{"formula": "GdBrCl", "sg": "Pm", "xc": "r2SCAN+rVV10", "formation enthalpy [eV per atom]": -2.13}
{"formula": "(O2)Al2F8", "sg": "I41", "xc": "r2SCAN+rVV10", "formation enthalpy [eV per atom]": -2.57}
{"formula": "KMoO2", "sg": "P-1", "xc": "r²SCAN", "formation enthalpy [eV per atom]": -1.75}
{"formula": "La2Th2Pu", "sg": "R-3m", "xc": "r2SCAN+rVV10", "formation enthalpy [eV per atom]": 0.03}